Computed values

Q: What does RPA+ on r²SCAN's orbitals give for Fe_{i} diffusion in zircon-type ZrSiO4 (neutral, unpaired electrons: 2) (remark: this method missed its lab check)?
A: The energy barrier to migration along [0 0 1] is 0.40 eV.